r2SCAN shifted to the HSE06 gap gives NaCa2Al2(PO4)2(OH)F4·2H2O [P21/m] a refractive index at 589 nm (at 23° from a) of 1.56, a refractive index at 589 nm (at 38° from c) of 1.57 and a refractive index at 589 nm (along b) of 1.58. In the lab, it shows a refractive index of 1.563 (morinite, at 589 nm, middle principal value).
r2SCAN+rVV10 shifted to the HSE06 gap predicts that Rb$_{3}$Al$_{2}$Bi$_{3}$ [Cmcm] has a refractive index at 589 nm (along a) of 3.60, a refractive index at 589 nm (along b) of 3.41 and a refractive index at 589 nm (along c) of 5.19.
r2SCAN shifted to the HSE06 gap predicts that Cs4U2V2O13 [Pmmn] has a refractive index at 589 nm (along a) of 1.93, a refractive index at 589 nm (along b) of 1.86 and a refractive index at 589 nm (along c) of 1.91.
r2SCAN+rVV10 shifted to the HSE06 gap predicts that Na$_{3}$La$_{2}$AcSe$_{6}$ [C2/m] has a refractive index at 589 nm (perpendicular to the ab plane) of 2.38, a refractive index at 589 nm (along b) of 2.52 and a refractive index at 589 nm (along a) of 2.52.
r2SCAN+rVV10 shifted to the HSE06 gap gives CsGeAt3 [R3m] a refractive index at 589 nm (across c) of 3.56 and a refractive index at 589 nm (along c) of 2.94.
r2SCAN shifted to the HSE06 gap predicts that kaliochalcite (KCu$_{2}$H$_{3}$S$_{2}$O$_{10}$) has a refractive index at 589 nm (at 24° from c) of 1.63, a refractive index at 589 nm (along b) of 1.67 and a refractive index at 589 nm (at 52° from a) of 1.76.
r2SCAN shifted to the HSE06 gap gives LiHoW$_{2}$O$_{8}$ [P2/c] a refractive index at 589 nm (along b) of 2.08, a refractive index at 589 nm (nearly perpendicular to the bc plane) of 2.11 and a refractive index at 589 nm (at 9° from c) of 2.19.
r2SCAN+rVV10 shifted to the HSE06 gap gives Ba3As2P [P-62m] a refractive index at 589 nm (across c) of 2.85 and a refractive index at 589 nm (along c) of 3.39.